## damiaoite (PtIn₂), -1.2% biaxial strain in the (111) plane
PET-OMAD-S (machine-learned potential) results
ΔE vs. the undeformed cell: 2.401 meV per atom
average in-plane normal stress (+ tensile, − compressive): -1.465 GPa

## Mg₂Cd₃SSe₄ in R3m, #160, -1.5% biaxial strain in the (0001) plane
vdW-DF2 results
ΔE vs. the undeformed cell: 3.394 meV per atom
average in-plane normal stress (+ tensile, − compressive): -1.169 GPa

## In3GaAsPSb2 in Cm, -1.5% biaxial strain in the (001) plane
LDA results
ΔE vs. the undeformed cell: 3.872 meV per atom
average in-plane normal stress (+ tensile, − compressive): -1.456 GPa

## Li₃UO₄ in I4/mmm, #139, +1% uniaxial strain along [100]
PET-OMat-S (machine-learned potential) results
ΔE vs. the undeformed cell: 0.582 meV per atom
uniaxial stress σ (positive in tension): 1.737 GPa

## InGa₂N₃ in I-4m2, #119, +3% uniaxial strain along [001]
SCAN+rVV10 results
ΔE vs. the undeformed cell: 5.031 meV per atom
uniaxial stress σ (positive in tension): 4.658 GPa

## YSc5AlN7 in R3m, -1% uniaxial strain along [1-100]
r2SCAN results
ΔE vs. the undeformed cell: 1.279 meV per atom
uniaxial stress σ (positive in tension): -3.631 GPa

## Co₂SbAsS₂ in P2₁, #4, +3% uniaxial strain along [001]
r2SCAN results
ΔE vs. the undeformed cell: 11.77 meV per atom
uniaxial stress σ (positive in tension): 7.856 GPa

## MgZn₃S₂Se₂ in R3m, #160, -1% uniaxial strain along [0001]
MACE-MPA-0 (machine-learned potential) results
ΔE vs. the undeformed cell: 0.669 meV per atom
uniaxial stress σ (positive in tension): -0.936 GPa